Formula & Case & Theory & Remark & Result \\
\hline
Pb substituting for Cu at the Σ5 (210)[001] symmetric tilt grain boundary in fcc Cu & one Pb atom per 0.14 nm² of boundary, pulled along its normal at 0 K with the lateral lattice held, 30-site bicrystal 3.6 Å across at its narrowest with boundaries 12 Å apart, strain counted from the clean bicrystal's length, tension positive & r²SCAN & not fully relaxed & normal stress σ$_{n}$ (ε = 24%) 5.9 GPa; normal stress σ$_{n}$ (ε = 27%) 6.1 GPa \\
hcp Ru, (10-13)[1-210] symmetric tilt GB & tension ⊥ GB, T = 0 K, fixed lateral cell, 44-site bicrystal, min. width 2.7 Å, GB–GB distance 13 Å, E$_{cut}$ 450 eV, ε vs. clean bicrystal length, tension > 0 & GGA-PBEsol & - & normal stress σ$_{n}$ (ε = 12%) 36.0 GPa \\
perfect crystal of fluorite NiSi2 & uniaxial tensile strain perpendicular to (113) at 0 K, no Poisson contraction or shear, minimal cell precluding slip, positive in tension & r²SCAN & - & normal stress σ$_{n}$ (ε = 30%) 23.5 GPa; normal stress σ$_{n}$ (ε = 33%) 21.8 GPa \\
Σ3 [1-10] symmetric tilt boundary on (111) planes in RhAl with the CsCl structure & tension ⊥ GB, T = 0 K, fixed lateral cell, 28-site bicrystal, min. width 4.2 Å, GB–GB distance 12 Å, E$_{cut}$ 450 eV, ε vs. clean bicrystal length, tension > 0 & RPBE & - & normal stress σ$_{n}$ (ε = 12%) 14.6 GPa \\